a (310)-oriented BaAu4Al4 surface (space group I4/m) was studied in r²SCAN, where its work function equals 3.8 eV. a (001)-oriented YSc2S4 surface (space group Cmcm) was studied in r²SCAN, where its work function equals 3.7 eV. Within r²SCAN, a (110)-oriented Au2MnAl surface (space group Fm-3m) is found to have a work function of 4.5 eV. The (211) surface of Sr2CuN2 (space group I4/mmm) was studied in r²SCAN, where its work function equals 2.4 eV. Within r²SCAN, a (110)-oriented CoAl6 surface (space group Cmcm) (without spin polarization) is found to have a work function of 4.4 eV. a (101)-oriented Ag2NiF6 surface (space group P42/mnm) was studied in r²SCAN, where its work function equals 6.7 eV. Within r²SCAN, a (110)-oriented MgPd3Sn surface (space group Cmcm) is found to have a work function of 4.4 eV. a (131)-oriented BiSc6Te5 surface (space group C2/m) was studied in r2SCAN+rVV10, where its work function equals 3.2 eV.